the ordered Mg2.5Zn0.5Cu2 (101) surface in P4/mmm, No. 123 (9.2 Å film) was studied in HSE06 (remark: doubtful: it includes the strain energy of another functional's geometry), where its surface energy equals 1.12 J m⁻².

The point defect Sn_P (site 1 of 2) in NaP4N7 in C2/c, No. 15 (1 in 16) was studied in PBEsol, where its net spin magnetic moment per cell equals 1 μB and its max. atomic spin moment m_s equals 0.375 μB.